DFT results

Formula	Symmetry	Case	Functional	Remark	Result
K2TeCl4I2	I4/mmm	-	HSE06	-	theoretical Eg 2.2 eV
Ti3VRu2Si4	Amm2	ε_[010] = +1.5%, uniaxial	MACE-MPA-0 (machine-learned potential)	doubtful: it relaxed to a cell whose proportions differ from the given one's by over 8%	strain energy Es 2.331 meV atom⁻¹; uniaxial stress (tension positive) 3.459 GPa
Mn3Fe2Co2	R3m	-0.5% equibiaxial strain in (0001)	SevenNet-0 (machine-learned potential)	-	strain energy Es 0.799 meV atom⁻¹; average in-plane normal stress (+ tensile, − compressive) -2.414 GPa
PuCo3	R-3m	+0.5% equibiaxial strain in (0001)	r²SCAN	-	near-Fermi-level density of states (DOS, window half-width ≈ 0.4 eV) 1.657 states/eV per atom; spin polarisation near the Fermi level -7.83 %; maximum spin magnetic moment on a single atom 4.354 Bohr magnetons
RhCd3Cu4	I4/mmm	-	HSE06	-	theoretical Eg 0.0 eV
Rb4AgH5	R-3m	on the lattice of Rb4KH5	HSE06	-	theoretical lowest direct band-gap energy E_dir 2.467 eV
TaPt3Se8	C2/m	under an applied pressure of 6 GPa	LDA	-	near-Fermi-level density of states (DOS, window half-width ≈ 0.4 eV) 0.357 states/eV per atom
Sn4PbCdSe6	C2/m	-	MACE-MPA-0 (machine-learned potential)	-	volume 27 Å^3/atom
CrRu6Sn	P4/mmm	-	PET-OMat-S (machine-learned potential)	without LO-TO splitting	maximum zone-center phonon frequency (no LO-TO splitting) 210 1/cm
Zn3SnO	Pm-3m	-	PBEsol	-	volume 16 Å^3/atom
CaGa2SiO6	Cc	-	r²SCAN	doubtful	mh* (harmonic average over directions) 6.749 mₑ
Mn3Pt	Pm-3n	spins up-up-down	r²SCAN	-	net magnetization 0.9 Bohr magnetons per atom
YClAt2	R3m	-	TASK	-	mh* (harmonic average over directions) 0.672 mₑ
CaPb2Te2Se	Immm	-	r²SCAN	-	mh* (harmonic average over directions) 0.196 mₑ; G_VRH 25.77 GPa; Young's modulus (Voigt–Reuss–Hill average) 64.77 GPa; Poisson's ratio (Hill) 0.257; longitudinal wave speed cL in a polycrystal 3.421 km/s
BaLaTi2N5	P4/mmm	ε_[001] = +1%, uniaxial	PBEsol	-	volume 14 Å^3/atom
ScAgHfS4	Imma	-	PBEsol	-	mh* (harmonic average over directions) 0.323 mₑ